First-principles data

RPBE ΔSCF on r2SCAN+rVV10 geometries gives a Br atom (bonded to Si) of intact adsorbed SiBr4 on Ir(111)-(2×2)-O (θ = 1/4, fcc sites) (at a coverage of 0.98/nm²) (remark: not checked against measurements; at best metastable, as a reacted form is lower) a BE(Br 3d5/2) + Φ(adsorbate-free surface) − BE(Br 3d5/2, Br bonded to Si in SiBr4 gas) of -1.96 eV.
PBEsol ΔSCF on r2SCAN+rVV10 geometries predicts that a Br atom (bonded to 3 Pd of the surface) of reacted HBr (split into Br (on Pd) and H (on Pd)) on clean (111) surface of palladium (at a coverage of 0.95/nm²) (remark: not checked against measurements; other products may be lower) has a BE(Br 3d5/2) + Φ(adsorbate-free surface) − BE(Br 3d5/2, Br bonded to H in HBr gas) of -3.28 eV.